First-principles data

GGA-PBEsol predicts that Ca6Se3S2 (C2/m) has a transverse speed of sound in a polycrystal of 3.177 km/s and an elastic Debye temperature of 353.8 K.

HSE predicts that ZrVSb (I4/mmm) has a lowest optical phonon at the zone centre (negative if imaginary) of 94.24 cm⁻¹.

HSE gives Mn5Al (P4/mmm) (remark: doubtful) a density of states within about 0.2 eV of the Fermi level of 0.360 states/eV per atom, a spin polarisation near the Fermi level of -23.57 % and a largest spin moment on one atom of 3.954 μB.

AM05 predicts that ordered AlP0.6As0.4 (C2) has a theoretical band gap of 1.4 eV.

rMS-RPBEl gives Mg3Y2Lu (P4/mmm) a formation energy of -0.1 eV/atom.

PET-OMat-S (machine-learned potential) gives Mo4Ag (I4/m) a bulk modulus of 200 GPa.

MS-B86bl gives Y2GaAl (Fm-3m) a density of states within about 0.2 eV of the Fermi level of 0.430 states/eV per atom and a mean Fermi velocity of 5.009 10⁵ m/s.

PBE0 gives NaICl2 (C2/c) ((001) in-plane biaxial strain of -1%) a theoretical smallest direct gap of 3.604 eV, an energy relative to the unstrained cell of 0.275 meV/atom and a mean in-plane stress, positive in tension of -0.142 GPa.

GGA-PBEsol gives LuRhAu2 (P4/mmm) (remark: without LO-TO splitting) a highest zone-center phonon frequency of 166 cm-1.

WC gives WRu2Zn (Fm-3m) (under 7.5 GPa) a density of states within about 0.2 eV of the Fermi level of 0.154 states/eV per atom and a mean Fermi velocity of 5.275 10⁵ m/s.

GGA-PBEsol predicts that CaPdAuZn (R3m) (lattice fixed to that of CaPdCuZn) has a theoretical band gap of 0.0 eV.

GGA-PBEsol predicts that TaRuNiCu (I-4m2) has a theoretical band gap of 0.0 eV.

r²SCAN predicts that CdAlSbS (R3m) has a lattice constant a of 4.287 Å, a lattice constant c of 20.65 Å, a density of 4.445 g/cm³ and a mean distance to the nearest neighbour of 2.462 Å.

PET-OMat-S (machine-learned potential) predicts that CoBiS (Pmn21) has a bulk modulus of 103 GPa.

GGA-PBEsol gives CaMg2Zn3 (P4/mmm) a formation energy of -0.1 eV/atom.

PET-MAD-S 1.6 (machine-learned potential) predicts that In2AlGaSe4 (C2) has a lowest optical phonon at the zone centre (negative if imaginary) of 24.72 cm⁻¹.

HISS predicts that Na2LiAg2AuC6 (C2) has a longitudinal speed of sound in a polycrystal of 3.889 km/s, a transverse speed of sound in a polycrystal of 2.070 km/s and an elastic Debye temperature of 253.1 K.

HSE gives Ga2Al3P2N3 (R3m) a volume of 14 Å³/atom.

AM05 gives ordered Ge0.5SiSn0.5C (I-4m2) a formation energy of 0.5 eV/atom.

PET-MAD-S 1.6 (machine-learned potential) predicts that Lu2Sn2O7 (Fd-3m) has a volume of 12 Å³/atom.

HSE gives LaGe5 (Immm) (remark: without LO-TO splitting) a highest zone-center phonon frequency of 220 cm-1.

HSE predicts that Cd3Sn (Pm-3m) has an elastic constant C44 of 3.19 GPa, a Poisson's ratio (Hill average) of 0.440, a longitudinal speed of sound in a polycrystal of 2.678 km/s, a transverse speed of sound in a polycrystal of 0.877 km/s and an elastic Debye temperature of 103.3 K.

HSE predicts that Li3ClI2 (Imm2) (+1.5% biaxial strain in the (001) plane) has a theoretical band gap of 5.2 eV.

HSE predicts that Zr2CN (Pmmn) (on the lattice of Nb2CN) has a density of states within about 0.2 eV of the Fermi level of 0.150 states/eV per atom.

HSE gives GaAl2N2P (Cm) a volume of 14 Å³/atom.

HSE predicts that SrZnC2O6 (R-3) has a bulk modulus of 91 GPa.

rev-vdW-DF2 gives TaAu (P4/nmm) a formation energy of -0.1 eV/atom.

GW (G0W0 from r2SCAN) gives ordered CdS0.2Se0.6Te0.2 (R3m) (under 2 GPa) a theoretical smallest direct gap of 0.987 eV.

MS0 predicts that FeNiP (P-62m) (+5.4% shear, axes [11-20] and [0001]) has a net magnetic moment of 0.6 μB/atom.

r²SCAN predicts that In3P2Bi (I-4m2) has a density of 5.770 g/cm³, a mean distance to the nearest neighbour of 2.640 Å, a lattice constant a of 4.365 Å, a lattice constant c of 18.59 Å and a mean distance from the Bi site to its 4 nearest neighbours of 2.845 Å.

HSE gives NiCuIn4 (P4/mmm) (lattice fixed to that of NiAuIn4) a density of states within about 0.2 eV of the Fermi level of 0.328 states/eV per atom.

HSE12s predicts that LaRh2Zn2B (P4/mmm) has a density of states within about 0.2 eV of the Fermi level of 0.272 states/eV per atom.